Q: What does OFR2 give for cubic Sr₂LuBiO₆ (Fm-3m)?
A: The average electron effective mass is 0.29 mₑ.